With r²SCAN+rVV10 shifted to the HSE06 gap, we obtain for HfGeCl6 [No. 163] an onset of direct absorption at 1 per μm of 4.32 eV, a calculated onset above band gap of 0.03 eV, an onset of direct absorption at 10 per μm of 4.33 eV, a direct absorption at 589 nm of 0.00 per μm and an efficiency of an ideal solar cell 0.5 μm thick by direct absorption of 0.0 %. Calculations on YNi4Pd8 [No. 139] with DFT (r2SCAN) yield an electrons per atom (filled shells, Y 4d) of 1.8, a band centre from the Fermi level (filled shells, Y 4d) of -2.89 eV, an electrons per atom (filled shells, Ni 3d) of 8.7, a band centre from the Fermi level (filled shells, Ni 3d) of -2.13 eV, an electrons per atom (filled shells, Pd 4d) of 9.3 and a band centre from the Fermi level (filled shells, Pd 4d) of -2.86 eV. With DFT (r2SCAN), we obtain for Cu7Ge3 [No. 12] an elastic constant (C44) of 35.1 GPa, an elastic constant (C55) of 36.6 GPa, an elastic constant (C66) of 47.7 GPa, an elastic constant (C15) of -5.6 GPa, an elastic constant (C25) of 0.3 GPa and an elastic constant (C35) of 7.3 GPa. With r²SCAN+U, we obtain for FeTi3Sb2(PO4)6 [R3] a mean Bader charge (Fe) of 1.54 e, a mean Bader charge (Ti) of 2.29 e, a mean Bader charge (Sb) of 2.08 e, a mean Bader charge (P) of 3.89 e and a mean Bader charge (O) of -1.50 e. With r²SCAN+rVV10, we obtain for Ti3NbS8 [R-3m] a wavelength (dip in reflectance) of 420 nm and a reflectance (dip in reflectance) of 19 %. Calculations on MgCO3 [No. 150] with DFT (r2SCAN) yield a calculated least direct gap of 6.03 eV. With DFT (r2SCAN), we obtain for Sr2Ag4SbAs3 [No. 115] a volume of 23.2 Å³ per atom. With r²SCAN+rVV10, we obtain for TaPdTe5 [Cmcm] an electrons per atom (filled shells, Pd 4d) of 9.2, a band centre from the Fermi level (filled shells, Pd 4d) of -3.73 eV, an electrons per atom (filled shells, Ta 5d) of 4.0, a band centre from the Fermi level (filled shells, Ta 5d) of -2.85 eV, an electrons per atom (filled shells, Te 5s) of 1.9 and a band centre from the Fermi level (filled shells, Te 5s) of -11.43 eV. With r²SCAN+rVV10, we obtain for HfZrBiSb [No. 187] a wavelength (dip in reflectance) of 490 nm and a reflectance (dip in reflectance) of 44 %. With r²SCAN+rVV10, we obtain for Tl3CePm2S6 [No. 12] a volume of 27.5 Å³ per atom. Calculations on Y3Mg3Pt2Cu [P-62m] with DFT (r2SCAN) yield a field gradient Vzz (Cu) of 0.72 ×10²¹ V/m², a field gradient's asymmetry (Cu) of 0.00, a quadrupole coupling size (Cu) of 3.85 MHz and a highest NQR line (Cu) of 1.92 MHz. Calculations on CaLaNiSi [No. 160] with r²SCAN+rVV10 yield an elastic constant (C11) of 75.3 GPa, an elastic constant (C12) of 33.3 GPa, an elastic constant (C13) of 13.7 GPa, an elastic constant (C33) of 50.6 GPa, an elastic constant (C44) of 6.7 GPa and an elastic constant (C14) of 4.0 GPa. Calculations on InAsTe3 [No. 11] with r²SCAN+rVV10 yield an electrons per atom (filled shells, In 5s) of 1.1, a band centre from the Fermi level (filled shells, In 5s) of -5.72 eV, an electrons per atom (filled shells, In 5p) of 1.8, a band centre from the Fermi level (filled shells, In 5p) of -4.81 eV, an electrons per atom (filled shells, As 4s) of 1.9 and a band centre from the Fermi level (filled shells, As 4s) of -10.57 eV. With DFT (r2SCAN), we obtain for Y3RhSi2 [Pnma] a formation energy of -0.92 eV per atom. With r²SCAN+rVV10, we obtain for Ca5In2Sb6 [No. 55] an elastic constant (C11) of 75.1 GPa, an elastic constant (C12) of 20.5 GPa, an elastic constant (C13) of 19.3 GPa, an elastic constant (C22) of 72.5 GPa, an elastic constant (C23) of 28.4 GPa and an elastic constant (C33) of 88.8 GPa. Calculations on LaMo2O6 [No. 4] with r²SCAN+U yield a mean Bader charge (La) of 2.29 e, a mean Bader charge (Mo) of 2.50 e and a mean Bader charge (O) of -1.21 e. Calculations on Zr3GeB [Cmcm] with DFT (r2SCAN) yield a colour CIELAB (L*) of 72, a colour CIELAB (a*) of 4, a colour CIELAB (b*) of 3 and a colour CIELAB (C*) of 5. With DFT (r2SCAN), we obtain for Na3NpTi2S6 [C2/m] a states at Fermi level with spin-orbit coupling of 0.45 per eV per atom. Calculations on SrLa4Au5 [P4/mmm] with DFT (r2SCAN) yield a width of hyperbolic range of 0.00 eV and a mean interband ε2 from 800 to 2500 nm of 27. With DFT (r2SCAN), we obtain for Eu4Re6O19 [No. 197] a sizes of spin moments (with spin-orbit coupling, Eu) of 6.31 μB and a net spin moment (with spin-orbit coupling) of 25.70 μB per formula unit. With DFT (r2SCAN), we obtain for AuSn3As2 [No. 71] an electrons per atom (filled shells, As 4s) of 1.7, a band centre from the Fermi level (filled shells, As 4s) of -10.72 eV, an electrons per atom (filled shells, As 4p) of 3.6 and a band centre from the Fermi level (filled shells, As 4p) of -3.19 eV. Calculations on NiSO4 [No. 31] with r²SCAN+U yield an electron mass (along a) of 5.1 m_e and an electron mass (along c) of 36 m_e. Calculations on MgGe2Se3 [Immm] with DFT (r2SCAN) yield a density of 5.15 g/cm³. With DFT (r2SCAN), we obtain for thiospinel FeSc2S4 a field gradient Vzz (Fe) of 17.1 ×10²¹ V/m², a field gradient's asymmetry (Fe) of 0.00, a field gradient Vzz (Sc) of 0.57 ×10²¹ V/m², a field gradient's asymmetry (Sc) of 0.68, a quadrupole coupling size (Sc) of 3.02 MHz and a highest NQR line (Sc) of 0.616 MHz.